Calculated properties

Compound	System	Method	Remark	Difference in vacancy-mediated diffusion activation energy from Ir self-diffusion, taken as barrier difference less vacancy binding energy [eV]
Nb on Ir's site in amorphous Ir45Ta55	mean over sites	RPBE on r²SCAN geometries	the same calculation in r2SCAN missed its lab check; a learned potential made the glass; some hops end in hardly any well; some hops differ from the host atom's; only 1 site gave a value; sites were chosen for an easy hop of the host's atom	-0.45